DFT results

Sc3Ni2Ag (P4/mmm), +1.2% biaxial strain in the (100) plane
functional: PBEsol
calculated electronic band gap: 0.00 eV

orthorhombic BaSc<sub>2</sub>B<sub>2</sub>O<sub>7</sub> (Cmcm)
functional: HSE06
calculated electronic band gap: 6.47 eV

AgF, sheet
functional: HSE06
calculated electronic band gap: 1.65 eV

tetragonal potassium cyanamide (K<sub>2</sub>CN<sub>2</sub>) (I4/mmm)
functional: HSE06
calculated electronic band gap: 3.22 eV

trigonal ZnCdSeTe (P3m1)
functional: GW (G0W0 from r²SCAN)
calculated electronic band gap: 1.84 eV

rhombohedral Ru<sub>3</sub>Te<sub>2</sub> (R32)
functional: PBEsol+DMFT
calculated electronic band gap: 0.00 eV

Pb2Zn2S3Te (Amm2)
functional: HSE06
calculated electronic band gap: 0.99 eV

tetragonal NbMo<sub>5</sub>Ir<sub>2</sub> (P-4m2)
functional: MS2
calculated electronic band gap: 0.00 eV